Simulation summary

Calculations on tetragonal MnFe7 (#139) with PBEsol yield a formation enthalpy of 0.03 eV atom⁻¹.
With HSE06, we obtain for tetragonal Hf5Zn (#123) (remark: doubtful: it includes the strain energy of another functional's geometry) a formation enthalpy of -0.02 eV atom⁻¹.
With PBEsol+D3(BJ), we obtain for monoclinic CsMgKTe2 (#12) (remark: doubtful: it includes the strain energy of another functional's geometry) a formation enthalpy of -0.94 eV atom⁻¹.
Calculations on Na4CdHgSn2Se8 (P-42m) with HSE06 yield a formation enthalpy of -0.76 eV atom⁻¹.
With PBEsol, we obtain for orthorhombic MgGeSbAs (#24) a formation enthalpy of -0.12 eV atom⁻¹.
With HSE06, we obtain for tetragonal LaSc2Ni (#123) (remark: doubtful: it includes the strain energy of another functional's geometry) a formation enthalpy of -0.19 eV atom⁻¹.
With HSE06, we obtain for CuHg2AlS4 (I-4) a formation enthalpy of -0.59 eV atom⁻¹.
With r2SCAN, we obtain for Hg2Zn3Se3Te2 (R3m) a formation enthalpy of -0.47 eV atom⁻¹.
With optB88-vdW, we obtain for FeIr2Rh (I-4m2) (remark: doubtful: it includes the strain energy of another functional's geometry) a formation enthalpy of -0.06 eV atom⁻¹.
With r2SCAN+rVV10, we obtain for trigonal ordered In0.5Al0.5P0.5Sb0.5 (#156) (remark: doubtful: it includes the strain energy of another functional's geometry) a formation enthalpy of -0.24 eV atom⁻¹.
Calculations on hexagonal ordered LaNiAs0.5P0.5 (#187) with r2SCAN yield a formation enthalpy of -1.24 eV atom⁻¹.
Calculations on Mg6STe4Se (C2) with r2SCAN yield a formation enthalpy of -1.13 eV atom⁻¹.
With r2SCAN+SOC, we obtain for Ti2InN MAX phase (remark: doubtful: it includes the strain energy of another functional's geometry) a formation enthalpy of -1.22 eV atom⁻¹.
With PBEsol, we obtain for Ta3Se4 (P63/m) a formation enthalpy of -0.77 eV atom⁻¹.
Calculations on Ti3MoSi4 (Cmc21) with PBEsol yield a formation enthalpy of -0.72 eV atom⁻¹.
Calculations on trigonal Ti3Pt2NiSi3 (#156) with MS-PBEl (remark: doubtful: it includes the strain energy of another functional's geometry) yield a formation enthalpy of -0.88 eV atom⁻¹.